## rhombohedral RbIn3Ta3WO12 (#166)
r²SCAN results
volume: 14.9 Å³/atom